First-principles data

wurtzite gallium nitride, Ge replacing Ga complexed with interstitial F, charge +1, spin 1/2, about C1 symmetry, nucleus: Ga with 4 N at 1.94 to 2.00 Å, 1.94 Å from the atom with the most spin
functional: r2SCAN on HSE06 geometries
remark: this charge is never the stable one; the isotropic part lacks core polarization; in a test radical the isotropic part was over 25% off the all-electron value
⁶⁹Ga isotropic hyperfine coupling: -75.9 MHz
anisotropic part (A∥ − a$_{iso}$)/2 of the ⁶⁹Ga hyperfine interaction: -2.26 MHz